Calculated properties

1. transition state of the gas-phase protolysis Cu(hfac)(vtms) + HI → Cu(vtms)I + Hhfac, singlet path; Hhfac: hexafluoroacetylacetone (enol), hfac: hexafluoroacetylacetonate, vtms: vinyltrimethylsilane, SiC5H12: ωB97X-D3(BJ) forming H–O bond length 1.46 Å, Mayer bond order (MBO) of the H–O bond being formed 0.17